Computed values

r2SCAN+rVV10 with HSE06 band edges run on SbPS4 in P-1, interstitial S, in the growth that favours it most finished: defect formation energy at mid-gap = 0.98 eV